Calculations on Ac2O3 (space group P-3m1) with r²SCAN yield a Bader partial charge averaged over Ac sites of 2.21 e and a Bader partial charge averaged over O sites of -1.47 e.
Calculations on Cu₂SSe₃SnZn (space group Cm) with r²SCAN yield a Bader partial charge averaged over Cu sites of 0.45 e, a Bader partial charge averaged over Zn sites of 0.84 e, a Bader partial charge averaged over Sn sites of 1.29 e, a Bader partial charge averaged over Se sites of -0.72 e and a Bader partial charge averaged over S sites of -0.88 e.
Calculations on FeNPtV₂ (space group P4/mmm) with r²SCAN yield a Bader partial charge averaged over V sites of 1.32 e, a Bader partial charge averaged over Fe sites of 0.73 e, a Bader partial charge averaged over Pt sites of -1.64 e and a Bader partial charge averaged over N sites of -1.72 e.
With r²SCAN+rVV10, we obtain for C₆H₁₁Cl₁₃N₂Zn₆ (space group C2) a Bader partial charge averaged over N sites of -1.33 e, a Bader partial charge averaged over H sites of 0.09 e, a Bader partial charge averaged over Zn sites of 1.18 e, a Bader partial charge averaged over C sites of 0.43 e and a Bader partial charge averaged over Cl sites of -0.61 e.
Calculations on Ag₅Au₄Pt₂ (space group P2/m) with r²SCAN yield a Bader partial charge averaged over Pt sites of -0.17 e, a Bader partial charge averaged over Ag sites of 0.20 e and a Bader partial charge averaged over Au sites of -0.16 e.
With r²SCAN, we obtain for VRh2Al3 (space group P4/mmm) a Bader partial charge averaged over V sites of 0.07 e, a Bader partial charge averaged over Rh sites of -2.26 e and a Bader partial charge averaged over Al sites of 1.48 e.
With r²SCAN, we obtain for Sn₂ZnZr₆ (space group P6̄2m) a Bader partial charge averaged over Zr sites of 0.95 e, a Bader partial charge averaged over Zn sites of -1.97 e and a Bader partial charge averaged over Sn sites of -1.85 e.
With r²SCAN, we obtain for La₄RuSn₃ (space group Pmm2) a Bader partial charge averaged over La sites of 1.23 e, a Bader partial charge averaged over Ru sites of -1.24 e and a Bader partial charge averaged over Sn sites of -1.23 e.